alpha-MoO3 [Pnma] / r²SCANh (remark: without LO-TO splitting) / top optical phonon: 1086 cm⁻¹ [lab value: highest zone-centre phonon = 995 cm⁻¹ (α, orthorhombic, powder, Raman-active modes only, Raman scattering)]